Simulation summary

When cubic Rb$_{2}$LiAsF$_{6}$ (#225) (-3.6% [001] uniaxial strain) is calculated with PET-OMat-S+D3(BJ) (machine-learned potential), the elastic strain energy is 2.002 meV atom⁻¹ and the longitudinal stress in uniaxial tension (+) or compression (−) is -1.277 GPa.
When trippkeite (CuAs$_{2}$O$_{4}$) (+1.5% isotropic strain within the (110) plane) is calculated with PET-OMat-S+D3(BJ) (machine-learned potential), the elastic strain energy is 2.013 meV atom⁻¹ and the mean biaxial stress (tension positive) is 1.393 GPa.
We ran PET-OMat-S (machine-learned potential) on monoclinic MoCrSb$_{4}$ (#8) (+2.4% biaxial strain parallel to (001), zero out-of-plane strain) and found that its elastic strain energy is 8.242 meV atom⁻¹ and its mean biaxial stress (tension positive) is 2.614 GPa.
We ran PET-OMat-S (machine-learned potential) on a two-dimensional (2D) nanosheet of ordered Hf$_{0.75}$Ti$_{0.25}$S$_{2}$ (ε$_{biax}$ = -1.5% in plane) and found that its elastic strain energy is 5.117 meV atom⁻¹ and its average in-plane stress (tensile positive) is -1.512 N/m.
When rhombohedral Ag$_{6}$AsPO$_{8}$ (#146) (-1.5% isotropic strain within the (10$\bar{1}$0) plane) is calculated with r2SCAN meta-GGA, the elastic strain energy is 0.958 meV atom⁻¹ and the mean biaxial stress (tension positive) is -0.578 GPa.
We ran PET-OMat-S+D3(BJ) (machine-learned potential) on double perovskite Ba₂MgUO₆ (+1% biaxial strain in the (111) plane) and found that its elastic strain energy is 2.003 meV atom⁻¹ and its mean biaxial stress (tension positive) is 2.119 GPa.
We ran r2SCAN meta-GGA on tetragonal ordered Cd$_{0.4}$Hg$_{0.4}$Zn$_{0.2}$Se (#119) (-2% [001] uniaxial strain) and found that its elastic strain energy is 0.955 meV atom⁻¹ and its longitudinal stress in uniaxial tension (+) or compression (−) is -0.498 GPa.
We ran r2SCAN meta-GGA on Cu2CdSiSe2Te2 (Fmm2) (-0.75% biaxial strain in the (100) plane) and found that its elastic strain energy is 0.955 meV atom⁻¹ and its mean biaxial stress (tension positive) is -0.779 GPa.
When alpha-NiMoO$_{4}$ (+2.4% isotropic strain within the (100) plane) is calculated with SevenNet-l3i5 (machine-learned potential), the elastic strain energy is 7.144 meV atom⁻¹ and the mean biaxial stress (tension positive) is 3.708 GPa.
When Si3Ge5 (R3m) (-1.5% biaxial strain in the (0001) plane) is calculated with GFN1-xTB (tight binding), the elastic strain energy is 5.364 meV atom⁻¹ and the mean biaxial stress (tension positive) is -2.501 GPa.
We ran rev-vdW-DF2 on monoclinic Be$_{2}$F$_{3}$I (#8) (+1.5% [010] uniaxial strain) and found that its elastic strain energy is 1.195 meV atom⁻¹ and its longitudinal stress in uniaxial tension (+) or compression (−) is 1.524 GPa.
We ran Tersoff (force field) on β-BeO (+1% isotropic strain within the (001) plane) and found that its elastic strain energy is 2.581 meV atom⁻¹ and its mean biaxial stress (tension positive) is 4.747 GPa.
When GaBPAs (R3m) (+2.4% biaxial strain in the (0001) plane) is calculated with BEEF-vdW, the elastic strain energy is 12.61 meV atom⁻¹ and the mean biaxial stress (tension positive) is 4.656 GPa.
When delafossite CuAlO2 (R-3m) (-1% uniaxial strain along [0001]) is calculated with DFT (PBEsol), the elastic strain energy is 1.807 meV atom⁻¹ and the longitudinal stress in uniaxial tension (+) or compression (−) is -5.378 GPa.
We ran DFT (PBEsol) on Ga3B3As4Sb2 (P3m1) (-3.6% biaxial strain in the (0001) plane) and found that its elastic strain energy is 25.12 meV atom⁻¹ and its mean biaxial stress (tension positive) is -5.965 GPa.
When MgCdGe (F-43m) (+0.75% uniaxial strain along [111]) is calculated with HISS (remark: doubtful: the result may have an error that comes from the set-up or the analysis), the elastic strain energy is 0.600 meV atom⁻¹ and the longitudinal stress in uniaxial tension (+) or compression (−) is 1.108 GPa.
When cubic Cu (#225) (-1.5% [001] uniaxial strain) is calculated with PET-OMat-S (machine-learned potential), the elastic strain energy is 0.544 meV atom⁻¹ and the longitudinal stress in uniaxial tension (+) or compression (−) is -0.967 GPa.
When monoclinic Mg$_{2}$Cd$_{3}$ZnS$_{6}$ (#10) (-1% [001] uniaxial strain) is calculated with DFT (PBEsol), the elastic strain energy is 0.669 meV atom⁻¹ and the longitudinal stress in uniaxial tension (+) or compression (−) is -0.988 GPa.
We ran DFT (PBEsol) on cubic ordered K$_{0.75}$Na$_{0.25}$NbO$_{3}$ (#229) (-3.6% biaxial strain parallel to (111), zero out-of-plane strain) and found that its elastic strain energy is 50.22 meV atom⁻¹ and its mean biaxial stress (tension positive) is -18.76 GPa.
We ran DFT (PBEsol) on B4 MgSe (-2.25% strain along [1$\bar{1}$00], no Poisson relaxation) and found that its elastic strain energy is 2.979 meV atom⁻¹ and its longitudinal stress in uniaxial tension (+) or compression (−) is -1.579 GPa.
When Ge4SiC (P3m1) (-1% biaxial strain in the (0001) plane) is calculated with PET-MAD-S 1.6 (machine-learned potential), the elastic strain energy is 1.999 meV atom⁻¹ and the mean biaxial stress (tension positive) is -1.767 GPa.
When rhombohedral ordered Cd$_{0.25}$Hg$_{0.75}$S (#160) (+2.4% strain along [11$\bar{2}$0], no Poisson relaxation) is calculated with GAM, the elastic strain energy is 2.785 meV atom⁻¹ and the longitudinal stress in uniaxial tension (+) or compression (−) is 1.596 GPa.
We ran PET-MAD-S 1.6 (machine-learned potential) on N-Nb$_{2}$O$_{5}$ (-3.6% isotropic strain within the (001) plane) and found that its elastic strain energy is 40.33 meV atom⁻¹ and its mean biaxial stress (tension positive) is -12.93 GPa.
We ran DFT (PBEsol) on WTiSn2Se8 (C2/m) (-0.5% biaxial strain in the (001) plane) and found that its elastic strain energy is 0.283 meV atom⁻¹ and its mean biaxial stress (tension positive) is -0.316 GPa.
When Cd5Hg3Se6Te2 (R3m) (+1.5% uniaxial strain along [1-100]) is calculated with DFT (PBEsol), the elastic strain energy is 0.746 meV atom⁻¹ and the longitudinal stress in uniaxial tension (+) or compression (−) is 0.587 GPa.
We ran PET-OMat-S (machine-learned potential) on rhombohedral LaInS$_{2}$ (#166) (+1.5% isotropic strain within the (0001) plane) and found that its elastic strain energy is 2.769 meV atom⁻¹ and its mean biaxial stress (tension positive) is 1.013 GPa.
When orthorhombic La$_{2}$CuN$_{3}$ (#71) (+2.4% biaxial strain parallel to (100), zero out-of-plane strain) is calculated with MACE-MPA-0 (machine-learned potential), the elastic strain energy is 17.61 meV atom⁻¹ and the mean biaxial stress (tension positive) is 7.406 GPa.
We ran EDIP (force field) on 21H-SiC (+3% isotropic strain within the (0001) plane) and found that its elastic strain energy is 28.28 meV atom⁻¹ and its mean biaxial stress (tension positive) is 14.05 GPa.
We ran CHGNet 0.3.0 (machine-learned potential) on rhombohedral CsLaSTe (#160) (-1.2% isotropic strain within the (0001) plane) and found that its elastic strain energy is 0.895 meV atom⁻¹ and its mean biaxial stress (tension positive) is -0.329 GPa.
We ran modified Tersoff (force field) on open-framework Si (Si24) (+1.6% strain along [001], no Poisson relaxation) and found that its elastic strain energy is 2.619 meV atom⁻¹ and its longitudinal stress in uniaxial tension (+) or compression (−) is 2.380 GPa.
When moganite (SiO$_{2}$) (+3% [100] uniaxial strain) is calculated with non-SCC DFTB (tight binding), the elastic strain energy is 2.255 meV atom⁻¹ and the longitudinal stress in uniaxial tension (+) or compression (−) is 2.033 GPa.
When tetragonal Gd$_{3}$S$_{2}$F$_{4}$ (#139) (-1.5% [001] uniaxial strain) is calculated with PET-OMat-S (machine-learned potential), the elastic strain energy is 1.134 meV atom⁻¹ and the longitudinal stress in uniaxial tension (+) or compression (−) is -1.349 GPa.